Computed values

Within DD-PBE0 on HSE06 geometries, Oᵢ-Oᵢ in C-type Y₂O₃ (charge -1, spin 1/2, about C1 symmetry, nucleus: Y with 7 O at 2.23 to 2.37 Å, 2.26 Å from the atom with the most spin) (remark: this charge is never the stable one; the isotropic part lacks core polarization) is found to have a ⁸⁹Y isotropic hyperfine coupling constant of 8.94 MHz and an axial component b of the ⁸⁹Y hyperfine tensor (where A∥ = a + 2b) of -0.48 MHz.